Simulation summary

We ran r2SCAN on HfSi2GeSe8 (Cmm2, orthorhombic) and found that its crystallographic density D_x is 5.628 g/cm^3, its average nearest-neighbor distance ⟨d_NN⟩ is 2.464 Å, its unit-cell edge length a is 8.514 Å, its unit-cell parameter b is 8.612 Å, its c lattice constant is 7.557 Å and its first-shell ⟨d⟩ at the Se site is 2.599 Å.

We ran HSE06 on HfGaAl2 (I4/mmm, tetragonal) and found that its Debye temperature from elastic wave velocities is 443.9 K.

We ran OFR2 on Ni3S (Cmcm, orthorhombic) (+3% biaxial strain parallel to (001)) and found that its D(E) averaged from about 0.2 eV below to about 0.2 eV above E_F is 1.055 states/eV per atom.

We ran HSE06 on Li2NaInCl6 (R3, rhombohedral) and found that its calculated energy gap is 5.12 eV.

We ran LMBJ on RbBeP (P63/mmc, hexagonal) and found that its CBM effective mass is 0.43 m₀.

We ran PBEsol on MgMn2Se2Te (Imm2, orthorhombic) (remark: not the ground state) and found that its lowest optical-branch frequency at the BZ center (negative for an imaginary mode) is 48.72 1/cm.

We ran r2SCAN on BaNiS3 (P63/mmc, hexagonal) (remark: doubtful: the average over energy may be far from the value at the Fermi level itself, and can even change the other way) and found that its D(E) averaged from about 0.2 eV below to about 0.2 eV above E_F is 0.163 states/eV per atom.

We ran GFN1-xTB (tight binding) on cubic diamond (carbon) (+1.5% biaxial strain parallel to (110)) and found that its E_strained − E_unstrained is 10.47 meV/atom and its mean in-plane stress (negative in compression) is 19.59 GPa.

When Nb2Au3 (Immm, orthorhombic) is calculated with PBEsol, the formation energy per atom is -0.16 eV/atom.

When GeSi10C (P3m1, trigonal) (under biaxial strain of -3% in the (0001) plane, other dimensions fixed) is calculated with r2SCAN, the average nearest-neighbor distance ⟨d_NN⟩ is 2.205 Å, the shortest C nearest-neighbour distance is 1.902 Å and the longest C–neighbour distance in the first coordination sphere is 1.902 Å.

When Zr4TiZn (P4/mmm, tetragonal) is calculated with r2SCAN (remark: doubtful), the electron-phonon resistivity at 300 K is 98.0 μΩ-cm.

We ran PBEsol on Rb2GeF2Cl4 (I4/mmm) (on the lattice of Cs2GeF2Cl4) (remark: without LO-TO splitting) and found that its ω_max(Γ) is 573 1/cm.